Simulation summary

Calculations on H2O2(ads) on O-precovered Ir(111) with an O areal density of 9.7 × 10^14 cm⁻² (periodic surface cell of 1.03 square nanometres) with optB88-vdW//rev-vdW-DF2 (remark: the same calculation in rev-vdW-DF2 missed its lab check on clean surfaces; the layer rearranges into a higher form than its reference, and a lower one may exist; the search may have missed a lower arrangement of the layer) yield an E_ads (negative if bound) of -0.38 eV and a ΔΔE_ads vs. clean surface (positive = weaker binding) of 0.28 eV.
With HSE06, we obtain for V_As near the interface of Al2O3 with cation-terminated In0.5Ga0.5As(001) (at 2.0 Å into In0.5Ga0.5As off interface 1, the cation-terminated In0.5Ga0.5As (001) upper face bordering Al2O3, with bonds to 2 Ga and 2 In) (remark: one site in one model; one charge is only metastable; includes a wider rearrangement of the stack; not converged with the cell's size; this method missed its lab check) a -2/-3 CTL referenced to the VBM of amorphous Al2O3 of 3.64 eV and a conduction band minimum of amorphous Al2O3 minus the (-2/-3) charge transition level of 1.80 eV.
Calculations on the (11-20) 180° domain boundary of R3c LiNbO3 (ferroelectric Y wall, ε_11 = ε_22 = -2% (3 ∥ polar axis)) with PBEsol (remark: not checked against measurements) yield a DW energy of 156.7 mJ/m², a barrier to domain-wall propagation by one step, whole wall moving together of 42.1 mJ/m² and a ΔP between the adjacent domains of 169.0 μC/cm².
With HSE06, we obtain for a substitutional indium atom next to a substitutional sulfur atom in diamond cubic Si (Fd-3m) (charge 0, spin 1/2, about C3v symmetry, nucleus: Si with 4 Si at 2.36 to 2.37 Å, 5.87 Å from the atom with the most spin, mean of 6 alike) (remark: probably depends on the cell's size) a Voronoi spin population of the atom of 0.009 electrons, a local s-channel spin population (PAW-sphere projection) of 0.002 electrons and a p-orbital spin population in the atom's PAW sphere of 0.002 electrons.